Simulation summary

## ordered Mg₀.₅Cd₀.₅S in I4₁/amd
r²SCAN results
rms displacement at 298 K (Mg, c): 0.097 Å
rms displacement at 298 K (Mg, perpendicular to c): 0.109 Å
rms displacement at 298 K (Cd, c): 0.109 Å
rms displacement at 298 K (Cd, perpendicular to c): 0.095 Å
rms displacement at 298 K (S, c): 0.091 Å
rms displacement at 298 K (S, perpendicular to c): 0.092 Å

## Ca3 La1 O6 Rh1 in R-3c
r²SCAN results
vibrational free energy (50 K): 54 meV/atom
vibrational free energy (100 K): 52 meV/atom
vibrational free energy (200 K): 41 meV/atom
vibrational free energy (298 K): 22 meV/atom
vibrational free energy (600 K): -75 meV/atom
vibrational free energy (1000 K): -262 meV/atom